Calculated properties

one Bi atom on free-standing monolayer h-BN with a divacancy; RPBE on r2SCAN+rVV10 geometries (remark: not checked against measurements; leaving the opening costs more); barrier to pass through the sheet from where it lands 2.71 eV